Computed values

Calculations on ScAl3N4 (Amm2) with optPBE-vdW (remark: doubtful: the cell and its end members may not have kept one structure) yield an energy of mixing ΔE_mix (reference states: AlN and ScN, both in space group P42/mnm) of 70.63 meV per atom.